Computed values

Calculations on In for Si in plane 3 (site 2, with 4 Si as neighbours) at a contact of amorphous Ti0.50Si0.50 on Si, sample 26 with PET-MAD (a learned potential, unrelaxed) yield a segregation energy from the bulk of -0.607 eV.

With PET-MAD (a learned potential, unrelaxed), we obtain for In for Si in plane 1 (site 1, with 3 Ti, 2 Ge and 1 Si as neighbours) at a contact of amorphous Ti0.62(Si,Ge)0.38 on Si0.5Ge0.5, sample 3 a segregation energy from the bulk of -0.256 eV.

With PET-MAD (a learned potential, unrelaxed), we obtain for the a-Ti0.50(Si,Ge)0.50/Si0.5Ge0.5 interface with S replacing Ge at site 7 of the amorphous film (5 Ti and 2 Ge neighbours, sample 1) a segregation energy from the bulk of -2.13 eV.

Calculations on sample 16 of the Si0.5Ge0.5/amorphous Ti0.50(Si,Ge)0.50 junction with Si replaced by As at site 3 of plane 1 (neighbour shell of 2 Ti, 1 Ge and 2 Si) with PET-MAD (a learned potential, unrelaxed) yield a segregation energy from the bulk of -0.796 eV.

With PET-MAD (a learned potential, unrelaxed), we obtain for the B-doped a-Ti0.50(Si,Ge)0.50/Si0.5Ge0.5 contact (sample 6, dopant on Ge site 4 in plane 3, with 2 Ge and 2 Si neighbors) a segregation energy from the bulk of 0.137 eV.

Calculations on the P-for-Si substitution at plane 5, site 1 (4-fold coordinated by Si) in a-Ti0.50Si0.50-on-Si contact sample 17 with r2SCAN (VASP, relaxed) yield a segregation energy from the bulk of -0.312 eV, a shift of the electron barrier of -0.937 eV and a volume added by the dopant of -1.19 Å³.

Calculations on C_Si in the film at the a-Ni0.50Si0.50/Si interface (sample 3, site 2, neighbors: 3 Ni, 2 Si) with r2SCAN (VASP, relaxed) yield a segregation energy from the bulk of 1.50 eV, a shift of the electron barrier of -0.0951 eV and a volume added by the dopant of -6.40 Å³.

Calculations on the Sb-for-Si substitution at plane 4, site 1 (4-fold coordinated by Si) in a-Mo0.33Si0.67-on-Si contact sample 2 with HSE06 + SOC yield a segregation energy from the bulk of -0.661 eV and a shift of the electron barrier of -0.805 eV.

With r2SCAN (VASP, relaxed), we obtain for C for Si in plane 1 (site 3, with 4 Ti and 3 Si as neighbours) at a contact of amorphous Ti0.50Si0.50 on Si, sample 3 a segregation energy from the bulk of -0.159 eV, a shift of the electron barrier of 0.132 eV and a volume added by the dopant of -14.7 Å³.

With HSE06 + SOC, we obtain for the Ga-doped a-Ti0.50(Si,Ge)0.50/Si0.5Ge0.5 contact (sample 4, dopant on Ge site 3 in plane 5, with 1 Ge and 3 Si neighbors) a segregation energy from the bulk of -0.478 eV and a shift of the electron barrier of 0.774 eV.

With r2SCAN (VASP, relaxed), we obtain for the Si-site C impurity in the amorphous overlayer of Ti0.33(Si,Ge)0.67/Si0.5Ge0.5 contact sample #2 (site #2, neighbors Ti ×2, Ge ×1, Si ×2) a segregation energy from the bulk of -0.611 eV, a shift of the electron barrier of -0.0758 eV and a volume added by the dopant of -13.5 Å³.

Calculations on sample 18 of the Si/amorphous Ti0.50Si0.50 junction with S in place of Si at site 2 of the film (neighbour shell of 4 Si) with HSE06 + SOC yield a segregation energy from the bulk of -1.35 eV and a shift of the electron barrier of -0.854 eV.

Calculations on the Sn-for-Si substitution at plane 3, site 1 (4-fold coordinated by Si) in a-Ni0.50Si0.50-on-Si contact sample 3 with PET-MAD (a learned potential, unrelaxed) yield a segregation energy from the bulk of 0.179 eV.

Calculations on the Ga-for-Si substitution at plane 5, site 1 (4-fold coordinated by Si) in a-Ti0.50Si0.50-on-Si contact sample 1 with PET-MAD (a learned potential, unrelaxed) yield a segregation energy from the bulk of -0.0359 eV.

With r2SCAN (VASP, relaxed), we obtain for Al_Ge on the film side of the a-Ti0.33(Si,Ge)0.67/Si0.5Ge0.5 contact (sample 3, site 6, neighbors: 3 Ti + 1 Ge + 2 Si) a segregation energy from the bulk of -0.687 eV, a shift of the electron barrier of 0.0602 eV and a volume added by the dopant of -1.38 Å³.

Calculations on selenium incorporated in the film on the Si site surrounded by 5 Ti and 2 Si atoms (site 13) in wide sample 5 of silicon contacted with amorphous Ti0.50Si0.50 with PET-MAD (a learned potential, unrelaxed) yield a segregation energy from the bulk of -1.58 eV.